According to r2SCAN meta-GGA, an O atom (bonded to 3 Ga; 3.05 Å from the defect) at an O vacancy (charge 0; the missing O was bonded to 2 In, 1 Ga and 1 Zn; nearest metals Zn at 1.5 Å, In at 1.9 Å, Ga at 2.1 Å, In at 3.0 Å and Ga at 3.6 Å) in amorphous InGaZnO4 cooled from the melt at 3 K/ps (remark: not checked against measurements; a learned potential made the glass; includes a lasting rearrangement of the glass; with the core hole its sign may differ) has an initial-state O 1s binding-energy shift (relative to its element's mean in the defect-free film) of 0.33 eV and an initial-state O 1s binding-energy shift (relative to the same atom without the defect) of 0.20 eV.